DFT results

Q: What does r2SCAN+rVV10 give for the reaction O-Ni(C5H5)* + H2S → O-Ni(SH)* + CpH (co-reactant's ligand exchange; following O-H* + NiCp2 → O-Ni(C5H5)* + CpH; the grafted Ni is bonded to one O of the surface) on α-cristobalite SiO2(101) with 4.9 single silanols per nm² (1.63 nm² cell) (remark: this method missed its lab check on barriers; a spin crossing wasn't calculated)?
A: The ΔE‡ (from the adsorbed state) is 0.90 eV, the energy of the transition state above the separated reactants is 0.32 eV, the activation energy of the reverse reaction starting from the adsorbed products is 1.04 eV and the Ea,overall incl. desorption (largest energy increase from any state to a later one) is 1.26 eV.

Task: estimate the r2SCAN meta-GGA result for amorphous Ni55W45 with one W atom replaced by Au (site-averaged) (remark: not checked against measurements; a learned potential made the glass; only 1 site gave a value).
Answer: E_sub (vs. bulk Au and bulk W) 0.81 eV